Calculated properties

Task: estimate the PBE+D3(BJ) result for In₉Al₂GaAs₁₂ (Cm, monoclinic) (remark: doubtful: the cell isn't fully relaxed).
Answer: alloy formation enthalpy from the R3m parent compounds In₃AlAs₄ and In₃GaAs₄ 0.501 meV per atom